Calculations on one impact of a neutral 25 eV Ar atom on initially clean buckled-dimer Si(100)-p(2×2) with 10.2 Cl atoms added per nm² (incident along the normal, aimed at a point 0.1 Å from the middle of the widest gap between the top atoms, on a line that passes 0.29 Å from Cl 1.1 Å below the top and 0.60 Å from Si 3.0 Å below the top, slab at 0 K, depths below the host's highest atom, negative above it) with r2SCAN molecular dynamics (remark: one trajectory, not a mean) yield a ΔE_pot(t = 350.9 fs) of 12.58 eV and a ΔE_pot(t = 434.9 fs) of 10.61 eV.